LaPtAu2 in I4/mmm was studied in r2SCAN+SOC, where its E_f equals -0.68 eV atom⁻¹.
Within DFT (PBEsol), La3Bi6SbAs2 in C2/m is found to have an E_f of -0.61 eV atom⁻¹.